Compound & Symmetry & Case & Theory & Remark & Density of electronic states g(E) within roughly 0.4 eV on either side of the Fermi level [states/eV per atom] \\
\hline
Al$_4$Hg$_3$InZn$_4$ & I4mm & - & r2SCAN & doubtful & 0.300 \\
C$_3$HfTaV & P$\bar{3}$m1 & - & HISS+SOC & - & 0.219 \\
SnTa$_2$Te$_8$W & P3m1 & - & r2SCAN+rVV10 & - & 0.531 \\
HfTi4VN6 & P3m1 & - & HSE06 & - & 0.367 \\
OS$_8$W$_3$ & Cmmm & pressurized to 4 GPa & r2SCAN & - & 0.471 \\
Al$_9$Co$_2$Sr & P6/mmm & - & rMS-RPBEl & - & 0.199 \\
Ba3AlO5 & I4/mcm & - & HISS & - & 0.531 \\
BY$_5$ & C2/m & - & HSE06 & doubtful: it relaxed to a cell whose proportions differ from the given one's by over 8% & 1.115 \\